Computed values

reaction MoHCp2* → MoH(Cp)* + (Cp)* on Mo/Si-terminated tetragonal MoSi2(110)
functional: rev-vdW-DF2
d_TS(Mo-C), breaking bond: 2.96 angstrom
ν‡ (magnitude of the imaginary frequency, fixed slab): 118 cm-1
net Bader charge of the adsorbate at the transition state: -0.46 e
ΔE_ZPE‡ for the forward reaction: -0.01 eV